Task: estimate the PBEsol on HSE06 geometries result for a Ca–Hf defect pair (Ca_Al–Hf_Al) in α-alumina [R-3c, No. 167] (charge +1, spin 1/2, about C1 symmetry, nucleus: Al with 6 O at 1.79 to 2.18 Å, 2.18 Å from the atom with the most spin).
Answer: quadrupole coupling eQVzz/h of ²⁷Al -6.90 MHz and net spin on the atom (in its Voronoi cell) -0.002 electrons

Task: estimate the r2SCAN on HSE06 geometries result for a Hf–Zn defect pair (Hf_Al–Zn_Al) in aluminum nitride (charge +1, spin 1/2, about Cs symmetry, nucleus: Al with 4 N at 1.89 to 1.90 Å, 2.89 Å from the atom with the most spin).
Answer: quadrupole coupling eQVzz/h of ²⁷Al 1.53 MHz and net spin on the atom (in its Voronoi cell) -0.003 electrons

Q: What does HSE06 give for an Al–Cl defect pair (Al_Si–Cl_C) in 4H-silicon carbide [P6₃mc, No. 186] (4H polytype, charge -1, spin 1/2, on the hexagonal site of C and the quasi-cubic site of Si, about C1 symmetry, nucleus: Al with 3 C at 1.92 to 1.93 Å and 1 Cl at 2.25 Å, part of the defect, 3.8 Å from the atom with the most spin)?
A: The quadrupole coupling eQVzz/h of ²⁷Al is 25.2 MHz, the field-gradient asymmetry η is 0.09 and the net spin on the atom (in its Voronoi cell) is 0.000 electrons.

Q: What does DD-PBE0 on HSE06 geometries give for an Al–Zr defect pair (Al_La–Zr_La) in A-type lanthanum oxide (charge 0, spin 1/2, about Cs symmetry, nucleus: Al with 4 O at 1.78 to 1.84 Å, 1 Zr at 3.12 Å and 2 La at 3.23 Å, part of the defect, 3.12 Å from the atom with the most spin) (remark: this charge is never the stable one)?
A: The quadrupole coupling eQVzz/h of ²⁷Al is 10.0 MHz and the net spin on the atom (in its Voronoi cell) is 0.009 electrons.

Q: What does HSE06 give for an Al–H defect pair (Al_Y–Hᵢ) in cubic yttrium oxide [Ia-3, No. 206] (charge 0, spin 1/2, on the Y site with 6 O at a mean 2.28 Å, about C1 symmetry, nucleus: Al with 4 O at 1.85 to 1.89 Å, part of the defect, 4.0 Å from the atom with the most spin) (remark: this charge is never the stable one)?
A: The quadrupole coupling eQVzz/h of ²⁷Al is -3.45 MHz, the field-gradient asymmetry η is 0.24 and the net spin on the atom (in its Voronoi cell) is 0.000 electrons.

Q: What does DD-PBE0 on HSE06 geometries give for Al on Zr's site next to Al on Zr's site in HfZrO4 [Pc] (polar orthorhombic phase, Hf and Zr in alternate (001) planes, charge -1, spin 1/2, about C1 symmetry, nucleus: Al with 5 O at 1.86 to 2.20 Å, part of the defect, 2.74 Å from the atom with the most spin) (remark: this charge is never the stable one)?
A: The quadrupole coupling eQVzz/h of ²⁷Al is 6.78 MHz and the net spin on the atom (in its Voronoi cell) is -0.001 electrons.

Q: What does PBEsol on HSE06 geometries give for Al on the Ge site in quartz-type germanium dioxide (charge +1, spin 1, about C2 symmetry, nucleus: Al with 4 O at 1.68 to 1.84 Å, part of the defect, 1.84 Å from the atom with the most spin)?
A: The quadrupole coupling eQVzz/h of ²⁷Al is -15.5 MHz and the net spin on the atom (in its Voronoi cell) is -0.015 electrons.